Calculated properties

Formula	Case	Functional	Remark	Vacuum level offset ΔE$_{vac}$ (positive polar face minus negative polar face) [eV]
a free-standing (011) film of 8 cation layers cut from polar orthorhombic (Pca21) Hf0.5Zr0.5O2	polar axis c, Hf and Zr in alternate planes, with 3 H2O taken up on each face and 1 × (H⁺ taken off on the positive face and H⁺ added on the negative face) per 37 Å² cell	r2SCAN+rVV10	not checked against measurements; some molecules are loosely bound and turn easily; sensitive to the arrangement of H	-0.65